Computed values

| crystal | symmetry | method | spectral extent of optical hyperbolicity [eV] | avg. Im ε$_{inter}$ for λ from 800 to 2500 nm |
|---|---|---|---|---|
| SnNiYb | Pnma, orthorhombic | r2SCAN | 0.00 | 34 |